{"compound": "loss of F⁻ from WSF4 on gas-phase electron attachment to leave neutral WSF3", "method": "r2SCAN-D4//ωB97X-D3(BJ)", "remark": "not checked against measurements", "thermochemical threshold energy at 0 K [eV]": 2.32}
{"compound": "gas-phase dissociative electron attachment e⁻ + YCp2 → YCp + Cp⁻", "method": "PBE0-D3(BJ)//ωB97X-D3(BJ)", "remark": "not checked against measurements; a ground state's spin is unsure", "thermochemical threshold energy at 0 K [eV]": 2.55}
{"compound": "loss of H⁻ from TiHF2 on gas-phase electron attachment to leave neutral TiF2", "method": "ωB97M-V//ωB97X-D3(BJ)", "remark": "not checked against measurements", "thermochemical threshold energy at 0 K [eV]": 2.03}
{"compound": "gas-phase dissociative ionization e⁻ + ZnCl2(NMe3) → ZnCl2⁺ + NMe3 + 2 e⁻", "method": "r2SCAN-D4//ωB97X-D3(BJ)", "remark": "not checked against measurements", "thermochemical threshold energy at 0 K [eV]": 12.34}